Simulation summary

At the TM level, Fe11CoNi4 (space group C2/m) shows a density of states within about 0.4 eV of the Fermi level of 0.830 states/eV per atom, a spin polarisation near the Fermi level of -51.84 % and a largest spin moment on one atom of 2.639 μB.

According to r²SCAN, the point defect $\mathrm{Ca_{Nb}}$ (site 2 of 2) in NbSe$_{2}$ (niobium(IV) selenide) (space group P6$_{3}$/mmc) (1 of 12 replaced) has a density of states within about 0.4 eV of the Fermi level of 0.543 states/eV per atom.

According to HISS, the (010) surface of AgH3NBr (space group P21/m) (11.8 Å film) (remark: doubtful: it includes the strain energy of another functional's geometry) has a surface energy of 0.07 J/m2.

At the BLYP level, a neutral Co vacancy (site 1 of 2) in Ti6Co7Al16 (space group Fm-3m) (29-atom cell, from the pure elements) (remark: doubtful: it includes the strain energy of another functional's geometry) shows a defect formation energy of 1.14 eV.